Simulation summary

| Compound | Case | Theory | Remark | Ti 2p3/2 core-level binding energy relative to E$_{F}$ (calibrated against one experimental peak) [eV] |
|---|---|---|---|---|
| pristine (001) facet of C54-type TiSi$_{2}$ | surface Ti atom (bonded to H and 8 Si, and to Si of the adsorbate; 0.1 Å above the adsorbate-free surface's top heavy atom; one of 3 alike) beside intact adsorbed Si2H6, coverage 0.64 per nm² | PBEsol ΔSCF on r2SCAN+rVV10 geometries | its lab check passed, but had no case like this; the thin slab distorts; the surface is metastable, as it has a lower form; partly dissociated, with a bond stretched by over 18%; its calibration, in a metal, may not carry over; at best metastable, as a reacted form is lower | 453.84 |